CsCl-type MgSc (110) surface, film 5.0 angstroms in thickness by RPBE (remark: doubtful: it includes the strain energy of another functional's geometry) -> γ_surf 0.9 J/m2
Sr2AuC (space group Cmcm), (001) surface, 12.5 Å film by r2SCAN (remark: doubtful: it includes the strain energy of another functional's geometry) -> γ_surf 0.5 J/m2
W2MoSi6 (100) surface (space group C2/m), film 17.6 angstroms in thickness by PBE (remark: doubtful: it includes the strain energy of another functional's geometry) -> γ_surf 2.4 J/m2
ZnS2 (space group Pa-3), (001) surface, 9.0 Å film by PW91 -> γ_surf 0.3 J/m2
WN (10-10) surface (space group P63mc), film 5.0 angstroms in thickness by PET-OMat-S (machine-learned potential) -> γ_surf 0.9 J/m2
B1 InP (110) surface, film 7.8 angstroms in thickness by rev-vdW-DF2 -> γ_surf 0.7 J/m2; vs experiment: InP (F-43m): surface energy = 0.86 J/m² ((110) face, fracture surface energy)
HfZrNbN3 (11-20) surface (space group P3m1), film 4.8 angstroms in thickness by SevenNet-0 (machine-learned potential) -> γ_surf 2.1 J/m2
rutile VO2 (100) surface, film 6.8 angstroms in thickness by r2SCAN (remark: doubtful: it includes the strain energy of another functional's geometry) -> γ_surf 0.8 J/m2
Co2GeSi (001) surface (space group P21), film 13.4 angstroms in thickness by PBEsol (remark: doubtful: it includes the strain energy of another functional's geometry) -> γ_surf 2.2 J/m2
SrCu2O3 (100) surface (space group Pmmn), film 6.0 angstroms in thickness by PBE -> γ_surf 0.8 J/m2
Mo3WSi8 (space group Immm), (010) surface, 3.9 Å film by PBE -> γ_surf 2.3 J/m2
SnGeSeTe (11-20) surface (space group R3m), film 4.2 angstroms in thickness by PBEsol -> γ_surf 0.3 J/m2
baddeleyite-type TaNO (001) surface, film 5.1 angstroms in thickness by SCAN (remark: doubtful: it includes the strain energy of another functional's geometry) -> γ_surf 1.6 J/m2
AlN (space group Fm-3m), (001) surface, 6.1 Å film by r²SCAN+rVV10 -> γ_surf 1.8 J/m2
V2HfSi (110) surface (space group Fm-3m), film 8.6 angstroms in thickness by PBEsol (remark: doubtful) -> γ_surf 1.9 J/m2
Ta2Se (100) surface (space group P4/nmm), film 8.4 angstroms in thickness by RPBE (remark: doubtful: it includes the strain energy of another functional's geometry) -> γ_surf 1.8 J/m2